tetragonal La<sub>5</sub>Ag<sub>4</sub>Sn (P4/mmm, No. 123) by r2SCAN → nearest neighbours (La–Ag) 3.25 Å, nearest neighbours (La–Sn) 3.41 Å
tetragonal RbReF<sub>8</sub> (P4/nmm, No. 129) by r2SCAN → mean Bader charge (Rb) 0.95 e, mean Bader charge (Re) 3.54 e, mean Bader charge (F) -0.56 e
IrS2Br (R-3m) by r2SCAN → hole mass (in the ab plane) 0.95 m_e, hole mass (along c) 0.73 m_e
tetragonal HfZr<sub>2</sub>Pt (P4/mmm, No. 123) by r2SCAN → absorption of a small sphere in water (400 to 700 nm) 16 μm²/μm³, absorption of a small sphere in water (700 to 1350 nm) 4.1 μm²/μm³